Calculated properties

Q: What does harmonic transition-state theory on rev-vdW-DF2 give for the reaction IrCl(CO)3* → Ir(CO)3* + Cl* on Si-terminated IrSi(011) (axes b < a < c) precovered with 7.6 CH3 per nm² (A = 1.57 nm²) (remark: this method missed its lab check on clean surfaces' barriers; an adsorbed state may be short-lived; the saddle has no imaginary mode on a rigid slab; the surface itself rearranges; the layer rearranges into a higher form than its reference, and a lower one may exist; may be too fast, as any rise to the separated fragments isn't counted)?
A: The decadic logarithm of the forward rate coefficient in s⁻¹ at 200 °C is -0.6, the decadic logarithm of the forward rate coefficient in s⁻¹ at 300 °C is 1.0 and the decadic logarithm of the forward rate coefficient in s⁻¹ at 400 °C is 2.1.

Task: estimate the r²SCAN+rVV10 result for zincblende AlN containing substitutional Si (8.33 at.%, cation basis) and C (8.33 at.%, anion basis) (stress-free, Al44Si4C4N44 SQS supercell, one configuration) (remark: not checked against measurements).
Answer: energy relative to the wurtzite phase 34.4 meV per formula unit

Q: What does RPBE ΔSCF on r²SCAN+rVV10 geometries give for an F atom (bonded to C; one of 6 alike) of intact adsorbed hexafluoroacetylacetone (enol) on bare, unpassivated (110) RuAl (surface concentration Γ = 1.00 nm⁻²) (remark: not checked against measurements)?
A: The core-level F 1s binding-energy shift (relative to F bonded to C in gaseous Hhfac, a mean over 6 such atoms, after adding the adsorbate-free surface's work function) is -2.30 eV.

Task: estimate the DFT (r2SCAN) result for a single interstitial Pd atom in a-Mo2C (atom relaxed after insertion at the largest voids, unweighted mean over sites) (remark: this method missed its lab check; a learned potential made the glass; other atoms move most in some hops; some hops don't start from their lowest state; single hops understate the barrier to diffusion).
Answer: lowest barrier for a single hop 1.78 eV and E_sol(TS) of the lowest-barrier hop, ref. bulk Pd 3.23 eV

Q: What does DD-r²SCAN give for the vacancy–Na complex (Va_O–Na_Zn) in B4 zinc oxide (M_tot = 1 μ_B at q = 0, M_tot = 0 μ_B at q = -1) (remark: one charge is never the lowest (negative U); from an extrapolated curve; such barriers missed their lab check, and real ones can be far lower)?
A: The classical hole-capture energy barrier from the crossing of the configuration-coordinate curves, initial charge -1 is 0.61 eV.

Q: What does ωB97M-V//r²SCAN+rVV10 give for the etch step *Zn + *SH + HF(g) + H2O(g) → *Zn-F + H2O(g) + H2S(g) (HF turning SH into H2S, with H2O as the proton's relay) on cubic (zinc-blende) ZnS(110) with one H2S per top Zn, 1/3 dissociated as SH + H (cell area 1.22 nm²) (remark: not checked against measurements; the reference surface relaxed to a lower form)?
A: The total binding energy of the two co-adsorbed molecules before reaction (negative if bound) is -1.11 eV and the ΔE_rxn (separated reactants → separated products, most favourable site found) is 0.20 eV.

Q: What does optB88-vdW//rev-vdW-DF2 give for the reaction Mo(PhEt)2* → Mo(PhEt)* + PhEt* on Mo(321) (PhEt: ethylbenzene) (remark: the same calculation in rev-vdW-DF2 missed its lab check; an adsorbate's ring lies on the surface, and has nearly left its metal; the barrier may be too low, as DFT didn't follow the whole path)?
A: The energy barrier for the surface reaction from the adsorbed initial state is 0.26 eV.

Q: What does binary-encounter-Bethe (BEB) theory on G0W0 levels//ωB97X-D3(BJ) give for gaseous Ga(CF3) (name: (trifluoromethyl)gallium) (remark: not checked against measurements)?
A: The total ionisation cross section σ_ion for 10 eV electrons is 0.0997 Å², the total ionisation cross section σ_ion for 12 eV electrons is 0.361 Å², the total ionisation cross section σ_ion for 15 eV electrons is 0.800 Å², the total ionisation cross section σ_ion for 20 eV electrons is 2.10 Å², the total ionisation cross section σ_ion for 30 eV electrons is 4.52 Å² and the total ionisation cross section σ_ion for 50 eV electrons is 7.09 Å².

Task: estimate the BEEF-vdW on rescaled rev-vdW-DF2 geometries result for Rh_Ni in NiAl(100) (Al-terminated, site depth 4.3 Å) (remark: the same calculation in rev-vdW-DF2 missed its lab check on pure metals; the clean slab may be magnetic).
Answer: substitution energy of Rh for Ni relative to solid Rh and ferromagnetic bulk Ni -0.66 eV

Task: estimate the DFT (r2SCAN) result for ruthenium monosilicide (Pm-3m, #221) (strained along the (111) plane normal, no lateral cell relaxation) (remark: past the first instability in r2SCAN).
Answer: tensile Cauchy stress σ at a strain of 63% 33.6 GPa, tensile Cauchy stress σ at a strain of 66% 33.5 GPa, tensile Cauchy stress σ at a strain of 69% 33.4 GPa and tensile Cauchy stress σ at a strain of 72% 33.2 GPa

Task: estimate the DFT (r2SCAN) result for a Si vacancy with added H near the interface of SiO2 on Si0.75Ge0.25(001) strained to Si (0.9 Å into the Si0.75Ge0.25 from interface 1) (remark: one site in one model; shallow levels aren't counted; the passivant doesn't stay bonded at the defect; the defect moves or rebonds away from this site; includes a wider rearrangement of the stack).
Answer: stable defect charge at E_F − E_V = 0, with E_V that of Si0.75Ge0.25 0.00 e and equilibrium charge state with E_F at the conduction band edge of Si0.75Ge0.25 -1 e

Task: estimate the r²SCAN on HSE06 geometries result for Mn incorporated on the Al sublattice in w-aluminum nitride (charge 0, spin 2, about C3v symmetry, nucleus: Al with 4 N at 1.89 to 1.90 Å, 3.06 Å from the atom with the most spin, mean of 3 alike) (remark: the isotropic part lacks core polarization).
Answer: a_iso(²⁷Al) 1.88 MHz and b(²⁷Al) = (A_∥ − A_iso)/2 0.68 MHz

Task: estimate the DFT (r2SCAN) result for InAlP2 (P-4m2) with Mg on 12.5% of the In sites (1.4×10²¹ cm⁻³) (ordered alloy, periodic array of neutral dopants, at the undoped r2SCAN lattice, no spin-orbit coupling) (remark: the same calculation in HSE06 missed its lab check).
Answer: calculated band-gap change ΔE_g for jellium hole doping of the pure host to the same carrier concentration 0.054 eV, optical effective mass of the undoped host with the same number of holes in a jellium background 0.702 m0 and unscreened free-carrier plasma energy of the dopant-free host under p-type jellium doping to the same carrier concentration 1.63 eV

Q: What does DD-PBE0 on r²SCAN geometries give for an extra Sn atom in hydrogenated amorphous silicon carbide (SiC:H) with 42% H (charge +1, Fermi level at mid-gap, mean over cells' lowest sites) (remark: not checked against measurements; the glass is a bond-switching model)?
A: The E_sol vs. isolated Sn atom is 0.17 eV.

Q: What does r²SCAN with semicore states give for an O atom (bonded to 3 In at 2.01 to 2.15 Å) in amorphous 3:1:1 indium-gallium-zinc oxide (melt-quench model no. 5, without defects) (remark: such values missed their lab check; a learned potential made the glass)?
A: The ¹⁷O quadrupole coupling constant (C_Q) is 4.61 MHz.

Q: What does hybrid DFT (HSE06) give for interstitial H near the interface of amorphous Al2O3 on ZnO(11-20) (2.7 Å into the amorphous Al2O3 from interface 1, bonded to 1 O at charge +1, bonded to 2 Al at charge -1, Fermi level at the VBM of ZnO, against H2 molecules) (remark: one site in one model; not checked against measurements)?
A: The formation energy, charge state -1 is 3.76 eV.